First-principles data

| Crystal | Space group | Functional | Remark | Result |
|---|---|---|---|---|
| Ti<sub>3</sub>Si | P4<sub>2</sub>/n, tetragonal | r2SCAN+rVV10//rev-vdW-DF2 | - | enthalpy of formation at 298 K (harmonic approximation) -0.548 eV per atom |
| trimolybdenum phosphide | I-42m, tetragonal | RPBE//rev-vdW-DF2 | not checked against measurements | formation enthalpy at 298 K including harmonic vibrational contributions, with solid Mo and black phosphorus as reference states -0.350 eV per atom |
| molybdenum tetrachloride | P-31m, trigonal | rev-vdW-DF2 | not checked against measurements; has imaginary modes; open d shells are described poorly without a U | enthalpy of formation at 298 K from solid Mo and Cl<sub>2</sub> gas at 1 bar (harmonic approximation) -0.981 eV per atom |
| WC-type ruthenium carbide | - | RPBE//rev-vdW-DF2 | not checked against measurements; has imaginary modes | enthalpy of formation at 298 K (harmonic approximation) 0.604 eV per atom |
| Rh2Al5 | P63/mmc | rev-vdW-DF2 | - | enthalpy of formation at 298 K (harmonic approximation) -0.728 eV per atom |
| brookite (titania) | - | r2SCAN+rVV10//rev-vdW-DF2 | not checked against measurements | enthalpy of formation at 298 K from solid Ti and O<sub>2</sub> gas at 1 bar (harmonic approximation) -3.374 eV per atom |
| delta-Al<sub>3</sub>Pd<sub>2</sub> | P-3m1, trigonal | r2SCAN+rVV10//rev-vdW-DF2 | counts from a falsely ferromagnetic state of an element | enthalpy of formation at 298 K (harmonic approximation) -0.789 eV per atom |
| Al<sub>3</sub>Zr<sub>5</sub> | I4/mcm, tetragonal | rev-vdW-DF2 | - | enthalpy of formation at 298 K (harmonic approximation) -0.374 eV per atom |
| antifluorite diiridium phosphide | - | RPBE//rev-vdW-DF2 | not checked against measurements | formation enthalpy at 298 K including harmonic vibrational contributions, with solid Ir and black phosphorus as reference states -0.394 eV per atom |
| Ti7O13 | P-1 | r2SCAN+rVV10//rev-vdW-DF2 | not checked against measurements; has imaginary modes; open d shells are described poorly without a U | enthalpy of formation at 298 K from solid Ti and O<sub>2</sub> gas at 1 bar (harmonic approximation) -3.348 eV per atom |
| pentascandium octachloride | C2/m, monoclinic | optB88-vdW//rev-vdW-DF2 | not checked against measurements; has imaginary modes; open d shells are described poorly without a U | enthalpy of formation at 298 K from solid Sc and Cl<sub>2</sub> gas at 1 bar (harmonic approximation) -2.030 eV per atom |
| BN | P-6m2 | r2SCAN+rVV10//rev-vdW-DF2 | not checked against measurements | enthalpy of formation at 298 K from α-boron and N<sub>2</sub> gas at 1 bar (harmonic approximation) -1.367 eV per atom |